DFT results

[HSE06 ΔSCF on r2SCAN+rVV10 geometries] dried a-SiO₂ with strained, exposed Si atoms and 1.4 free OH groups per nm², C atom (in C4H8O; bonded to H, O and C, and to O of the surface) of reacted butanal (inserted into a surface Si-O bond), surface coverage 0.69 nm⁻² (remark: its lab check passed, but had no case like this; one small patch, and a learned potential made the glass; the surface is metastable, as it has a lower form; other products may be lower): C 1s core-electron binding energy (CEBE) from the adsorbate-free substrate's vacuum level on a scale anchored to one measured line = 294.02 eV